Calculated properties

According to DFT-PBEsol, Pb2BiTaO6 (Amm2) (+0.5% biaxial strain in the (001) plane) has a calculated min. direct gap of 1.783 eV.
According to GW (G0W0@PBE), MoSTe (R3m) (+3% biaxial strain in the (0001) plane, other dimensions held) has a calculated min. direct gap of 1.526 eV.